Simulation summary

According to rev-vdW-DF2, the band of the Si-O stretch of OH bonded to Si (mixed with the bend of OH bonded to Si; motion of the slab's own bonds; the higher in wavenumber of 2 such; one mode per cell) at the reacting site after the step O-Hf(C5H5)(NMe2)2* → O-HfH(C5H5)(NMe2)* + MeN=CH2 (earlier: HfCp(NMe2)3 binds at O-H and loses NMe2 as HNMe2) on α-cristobalite SiO2(101) surface with 4.9 single silanol groups per nm² (1.6 nm² supercell) (remark: such values missed their lab check in r2SCAN+rVV10; the product may have lower forms) has a ν̃_harm of 964 cm-1.